{"compound": "PtThTe₂", "space_group": "#156", "method": "HSE06, on rev-vdW-DF2's cells", "HSE06 bandgap shift for an in-plane strain of +1% [meV]": 184.7}